Simulation summary

- Ba$_2$MnB$_6$O$_{12}$ [R$\bar{3}$], (10$\bar{1}$1) slab, outermost layer O, subsurface O, from the bulk band edges: DFT-HSE06 E$_{vac}$ − E$_{VBM}$ 6.12 eV
- Ti$_2$Fe$_2$RhIrAl$_2$ [P$\bar{4}$m2], (101) slab, outermost layer 2 Fe, subsurface 2 Al, from the bulk band edges: DFT-r2SCAN E$_{vac}$ − E$_{VBM}$ 3.99 eV
- AgPb4O4Cl [P4/n], (101) surface, ending in Pb over OCl and AgPb, from the bulk band edges: r2SCAN+rVV10 E$_{vac}$ − E$_{VBM}$ 5.68 eV
- ordered Hf$_{0.875}$Ti$_{0.125}$O$_2$ [P$\bar{1}$], (001) slab, outermost layer 2 O, subsurface 2 Hf, 2 O, 2 O, 2 Hf and 2 O, from the bulk band edges: DFT-HSE06 E$_{vac}$ − E$_{VBM}$ 7.49 eV
- La$_{11}$Y$_5$O$_{24}$ [C2], (110) slab, outermost layer La$_3$O$_4$, subsurface LaO$_2$, from the bulk band edges: DFT-HSE06 E$_{vac}$ − E$_{VBM}$ 4.67 eV
- KLi$_2$(OH)$_3$ [P2$_1$/m], (001) slab, outermost layer H, subsurface O, from the bulk band edges: r2SCAN+rVV10 E$_{vac}$ − E$_{VBM}$ 5.12 eV
- rhombohedral SbI3 [R-3], (10-11) surface, ending in I over I and Sb, from the bulk band edges: DFT-HSE06 E$_{vac}$ − E$_{VBM}$ 6.37 eV
- manganese orthoborate [Pnnm], (010) slab, outermost layer O, subsurface B, 2 O and 3 Mn, from the bulk band edges: DFT-HSE06 E$_{vac}$ − E$_{VBM}$ 7.09 eV
- Rb$_2$CoF$_4$ [I4/mmm], (001) slab, outermost layer RbF, subsurface CoF$_2$, from the bulk band edges: DFT-HSE06 E$_{vac}$ − E$_{VBM}$ 4.84 eV
- BaCu$_3$InS$_4$ [Ama2], (100) slab, outermost layer a half layer of Ba, subsurface S, from the bulk band edges: DFT-r2SCAN E$_{vac}$ − E$_{VBM}$ 3.26 eV
- RbVP$_2$S$_7$ [C2], (10$\bar{1}$) slab, outermost layer S, subsurface P, S, S and RbVS, from the bulk band edges: r2SCAN+rVV10 E$_{vac}$ − E$_{VBM}$ 5.53 eV
- Al$_2$GeS [I$\bar{4}$2d], (110) slab, outermost layer Al$_2$GeS, subsurface Al$_2$GeS, from the bulk band edges: DFT-HSE06 E$_{vac}$ − E$_{VBM}$ 5.51 eV